Computed values

Compound	Symmetry	Functional	Result
Sn₄PtRhSr₂	Amm2	r²SCAN	dNN(Rh–Sn) 2.74 Å; dNN(Pt–Sn) 2.78 Å; dNN(Sr–Rh) 3.21 Å; dNN(Sr–Pt) 3.23 Å
GdTe₂ (gadolinium ditelluride)	P4/nmm	r²SCAN+rVV10	occupied Te 5p band centre relative to EF -3.31 eV
AlGa₃Pt₄Ba₂	P4̄m2	r²SCAN	occupation n_5p per Ba atom 5.9; occupied Ba 5p band centre relative to EF -13.30 eV; occupation n_5d per Pt atom 9.1; occupied Pt 5d band centre relative to EF -3.42 eV; occupation n_4s per Ga atom 1.4; occupied Ga 4s band centre relative to EF -6.53 eV
SrPtGe2Si	I4mm	r²SCAN	ρλ product along the least favorable axis 18.1 ×10⁻¹⁶ Ω m²
Sc3NiRh2	P4/mmm	r²SCAN	V/N 16.2 Å³/atom
NiCuSn2	Pmma	r²SCAN	width of the hyperbolic frequency range 0.00 eV; ⟨ε2^inter⟩ (800–2500 nm) 52
Cu₅RhSc₆	Cmmm	r²SCAN	dNN(Sc–Cu) 2.78 Å; dNN(Sc–Rh) 2.79 Å
BaGeS₂	Pmc2₁	r²SCAN+rVV10	average atomic basin volume of barium from Bader analysis 25.1 Å3; average atomic basin volume of germanium from Bader analysis 20.7 Å3; average atomic basin volume of sulfur from Bader analysis 29.1 Å3
Nb12IrIn3	Pmmm	r²SCAN	N(EF) 0.94 per eV per atom
La2Pt4ZnSn3	P-4m2	r²SCAN	V/N 22.0 Å³/atom
AlZn₂Au₂MgSc₂	P4̄m2	r²SCAN	imaginary part of the dielectric constant due to interband transitions at 3 eV 13; imaginary part of the dielectric constant due to interband transitions at 5 eV 8.0
GaAg₆Ca₁₂	Im3̄	r²SCAN	principal EFG component Vzz at the Ca site 1.20 ×10²¹ V/m²; quadrupole asymmetry parameter for calcium 0.50; unsigned quadrupole coupling constant (QCC) of Ca 1.18 MHz; highest zero-field quadrupole resonance frequency of the Ca nuclei 0.246 MHz; principal EFG component Vzz at the Ag site 7.40 ×10²¹ V/m²; quadrupole asymmetry parameter for silver 0.37